DFT results

With HSE06 on r2SCAN geometries, we obtain for an O atom (bonded to 3 Ga and 1 Zn; 2.54 Å from the defect) at interstitial H (charge +1; as a hydroxyl; nearest metals Ga at 2.4 Å, In at 2.6 Å, Ga at 2.8 Å, Ga at 2.9 Å and Zn at 3.0 Å) in InGaZnO$_{4}$ (amorphous) (remark: such values missed their lab check; a learned potential made the glass; includes a lasting rearrangement of the glass) a quadrupole coupling C_Q of ¹⁷O of -1.89 MHz.